Calculated properties

1. CaMg2WN4 [Pmn2_1]: r2SCAN, for one domain at 0 K magnitude of d_33 along [001] 14.9 pC/N